Within GGA-PBEsol, a neutral Sc vacancy in CdSc2O4 [Fd-3m] (28-atom cell) (remark: doubtful) is found to have a net spin moment of the cell of 3 μB.
The point defect Mg_Ga^{0} in spinel magnesium gallate (periodic cell with 28 atoms) was studied in GGA-PBE (remark: doubtful), where its net spin moment of the cell equals 0.996 μB.
The point defect Vac_Cd^{0} in trigonal ordered Mg0.5Cd0.5S0.5Se0.5 [No. 156] (periodic cell with 36 atoms) was studied in LDA (remark: doubtful: the moment doesn't fit the electron count, so bands are partly filled on this k-mesh), where its net spin moment of the cell equals 0.929 μB and its largest spin moment on one atom equals 0.178 μB.
Within GGA-PBEsol, the point defect Se_Br in vacancy-ordered double perovskite cesium hexabromostannate [No. 225] (16.7% Se-doped) is found to have a net spin moment of the cell of 1 μB and a largest spin moment on one atom of 0.472 μB.